Task: estimate the r²SCAN result for an additional cobalt atom in the amorphous TeO2 matrix (total cell charge +3, mean over cells of the lowest-energy site) (remark: a learned potential made the glass).
Answer: Bader charge on the Co atom 1.56 e and total spin moment M_tot 3 Bohr magnetons